DFT results

Within harmonic transition-state theory on r²SCAN+rVV10//rev-vdW-DF2, the elementary step SiH$_2$SiH$_2$* → 2SiH$_2$* on silicon-terminated PtSi(011) (indexed with b < a < c) (remark: the same calculation in rev-vdW-DF2 missed its lab check on barriers) is found to have a log10 of the forward rate constant in s⁻¹ at 200 °C of 1.3, a log10 of the forward rate constant in s⁻¹ at 300 °C of 3.3, a log10 of the forward rate constant in s⁻¹ at 400 °C of 4.6 and a log10 of the backward rate constant in site⁻¹ s⁻¹ at 300 °C and unit coverages of 7.9. the reaction CpH* → (Cp)* + H* on N-terminated ε-TaN(10-11) was studied in harmonic transition-state theory on optB88-vdW//rev-vdW-DF2 (remark: the same calculation in rev-vdW-DF2 missed its lab check on barriers), where its log10 of the forward rate constant in s⁻¹ at 200 °C equals 0.9, its log10 of the forward rate constant in s⁻¹ at 300 °C equals 3.2, its log10 of the forward rate constant in s⁻¹ at 400 °C equals 4.8, its log10 of the backward rate constant in site⁻¹ s⁻¹ at 300 °C and unit coverages equals -3.4 and its log10 of the reaction probability per gas-surface collision at 300 °C equals 0.0. Within harmonic transition-state theory on r²SCAN+rVV10//rev-vdW-DF2, the reaction SiOCH(CH3)2* → CH3CH(CH3)O* + Si* on Si-terminated C54-TiSi2(111) (remark: the same calculation in rev-vdW-DF2 missed its lab check on barriers) is found to have a log10 of the forward rate constant in s⁻¹ at 200 °C of 1.8, a log10 of the forward rate constant in s⁻¹ at 300 °C of 3.6 and a log10 of the forward rate constant in s⁻¹ at 400 °C of 4.9. RuCl2(CO)* → RuCl2* + CO* on Ru(0001) was studied in harmonic transition-state theory on rev-vdW-DF2 (remark: this method missed its lab check on barriers), where its log10 of the forward rate constant in s⁻¹ at 200 °C equals 11.1, its log10 of the forward rate constant in s⁻¹ at 300 °C equals 11.4, its log10 of the forward rate constant in s⁻¹ at 400 °C equals 11.7 and its log10 of the backward rate constant in site⁻¹ s⁻¹ at 300 °C and unit coverages equals 7.8. Within harmonic transition-state theory on rev-vdW-DF2, HCO_ad → CO_ad + H_ad on δ-Ni$_2$Si (100) (Ni-terminated, axes b < a < c) (remark: this method missed its lab check on barriers) is found to have a log10 of the forward rate constant in s⁻¹ at 200 °C of 5.6, a log10 of the forward rate constant in s⁻¹ at 300 °C of 7.1, a log10 of the forward rate constant in s⁻¹ at 400 °C of 8.1 and a log10 of the backward rate constant in site⁻¹ s⁻¹ at 300 °C and unit coverages of -1.7. Within harmonic transition-state theory on RPBE//rev-vdW-DF2, the reaction SiHF* → SiF* + H* on Mo(321) is found to have a log10 of the forward rate constant in s⁻¹ at 200 °C of 13.0, a log10 of the forward rate constant in s⁻¹ at 300 °C of 13.1, a log10 of the forward rate constant in s⁻¹ at 400 °C of 13.1 and a log10 of the backward rate constant in site⁻¹ s⁻¹ at 300 °C and unit coverages of 8.4. the Langmuir–Hinshelwood reaction AlH(CH$_3$)$_2$* + Ti(N(CH$_3$)$_2$)2Cl$_2$* → AlH(CH$_3$)$_2$Cl* + Ti(N(CH$_3$)$_2$)2Cl* on the Al-terminated (110) facet of γ-phase TiAl was studied in harmonic transition-state theory on r²SCAN+rVV10//rev-vdW-DF2 (remark: the same calculation in rev-vdW-DF2 missed its lab check on barriers; the saddle is only one stage's, and another may be higher; DFT didn't follow the whole path; the slab's lower magnetic state isn't used), where its log10 of the forward rate constant in s⁻¹ at 200 °C, per site at unit coverages equals 2.7, its log10 of the forward rate constant in s⁻¹ at 300 °C, per site at unit coverages equals 4.7 and its log10 of the forward rate constant in s⁻¹ at 400 °C, per site at unit coverages equals 6.0. Within harmonic transition-state theory on RPBE//rev-vdW-DF2, MoO(NH)Cl$_3$*-to-MoO(HCl)NCl$_2$* conversion on Mo/N-terminated beta-Mo$_2$N(001) (remark: no saddle was found on the path) is found to have a log10 of the forward rate constant in s⁻¹ at 200 °C of 1.2, a log10 of the forward rate constant in s⁻¹ at 300 °C of 3.6 and a log10 of the forward rate constant in s⁻¹ at 400 °C of 5.3. Within harmonic transition-state theory on rev-vdW-DF2, the reaction Ti(N(CH3)2)2(NH3)* → Ti(N(CH3)2)2(NH2)* + H* on N/Ti-terminated TiN(100) (remark: this method missed its lab check on barriers; the barrier may be too low, as DFT didn't follow the whole path) is found to have a log10 of the forward rate constant in s⁻¹ at 200 °C of 9.2, a log10 of the forward rate constant in s⁻¹ at 300 °C of 9.8, a log10 of the forward rate constant in s⁻¹ at 400 °C of 10.2 and a log10 of the backward rate constant in site⁻¹ s⁻¹ at 300 °C and unit coverages of 5.6. the conversion of adsorbed CH$_2$C(O)CHO and adsorbed oxygen into adsorbed CH$_2$C(O)CO and adsorbed OH on Cu(111) was studied in harmonic transition-state theory on rev-vdW-DF2 (remark: this method missed its lab check on barriers), where its log10 of the forward rate constant in s⁻¹ at 200 °C, per site at unit coverages equals 2.4, its log10 of the forward rate constant in s⁻¹ at 300 °C, per site at unit coverages equals 4.4, its log10 of the forward rate constant in s⁻¹ at 400 °C, per site at unit coverages equals 5.8 and its log10 of the backward rate constant in site⁻¹ s⁻¹ at 300 °C and unit coverages equals 3.2. Within harmonic transition-state theory on RPBE//rev-vdW-DF2, the reaction CH3CH* → CH3* + CH* on Si-terminated CoSi2(111) is found to have a log10 of the forward rate constant in s⁻¹ at 200 °C of -7.8, a log10 of the forward rate constant in s⁻¹ at 300 °C of -4.1, a log10 of the forward rate constant in s⁻¹ at 400 °C of -1.5 and a log10 of the backward rate constant in site⁻¹ s⁻¹ at 300 °C and unit coverages of 1.7. the dissociation of adsorbed CHCHC(O)CHCC into adsorbed CCHC(O)CHCC and H on Rh(211) was studied in harmonic transition-state theory on optB88-vdW//rev-vdW-DF2 (remark: the same calculation in rev-vdW-DF2 missed its lab check on barriers), where its log10 of the forward rate constant in s⁻¹ at 200 °C equals 7.1, its log10 of the forward rate constant in s⁻¹ at 300 °C equals 8.1, its log10 of the forward rate constant in s⁻¹ at 400 °C equals 8.8 and its log10 of the backward rate constant in site⁻¹ s⁻¹ at 300 °C and unit coverages equals 5.0. Within harmonic transition-state theory on optB88-vdW//rev-vdW-DF2, the dissociation of adsorbed CH$_3$CH$_2$CHC into adsorbed CH$_3$CHCHC and H on the Al/Ni-terminated NiAl(110) surface (remark: the same calculation in rev-vdW-DF2 missed its lab check on barriers) is found to have a log10 of the forward rate constant in s⁻¹ at 200 °C of 1.7, a log10 of the forward rate constant in s⁻¹ at 300 °C of 3.6, a log10 of the forward rate constant in s⁻¹ at 400 °C of 4.9 and a log10 of the backward rate constant in site⁻¹ s⁻¹ at 300 °C and unit coverages of 6.7. Within harmonic transition-state theory on optB88-vdW//rev-vdW-DF2, the dissociation of adsorbed Al(C$_2$H$_5$)F$_2$ into adsorbed AlF$_2$ and C$_2$H$_5$ on the Al-terminated Al$_3$Ta(110) surface (remark: the same calculation in rev-vdW-DF2 missed its lab check on barriers) is found to have a log10 of the forward rate constant in s⁻¹ at 200 °C of 3.3, a log10 of the forward rate constant in s⁻¹ at 300 °C of 5.0, a log10 of the forward rate constant in s⁻¹ at 400 °C of 6.1, a log10 of the backward rate constant in site⁻¹ s⁻¹ at 300 °C and unit coverages of 11.1 and a log10 of the reaction probability per gas-surface collision at 300 °C of 0.0. Within harmonic transition-state theory on r²SCAN+rVV10//rev-vdW-DF2, Hf(NH$_3$)Cl$_2$* → HfCl$_2$* + NH$_3$* on Hf/N-terminated HfN(100) (remark: the same calculation in rev-vdW-DF2 missed its lab check on barriers; the program warned about an electronic state) is found to have a log10 of the forward rate constant in s⁻¹ at 200 °C of 3.5, a log10 of the forward rate constant in s⁻¹ at 300 °C of 5.1, a log10 of the forward rate constant in s⁻¹ at 400 °C of 6.3 and a log10 of the backward rate constant in site⁻¹ s⁻¹ at 300 °C and unit coverages of 5.2. the reaction SiFCH3* → CH3* + SiF* on Si-terminated MnP-type RhSi(011) (axes b < a < c) was studied in harmonic transition-state theory on optB88-vdW//rev-vdW-DF2 (remark: the same calculation in rev-vdW-DF2 missed its lab check on barriers), where its log10 of the forward rate constant in s⁻¹ at 200 °C equals 3.2, its log10 of the forward rate constant in s⁻¹ at 300 °C equals 4.9, its log10 of the forward rate constant in s⁻¹ at 400 °C equals 6.1 and its log10 of the backward rate constant in site⁻¹ s⁻¹ at 300 °C and unit coverages equals 5.4.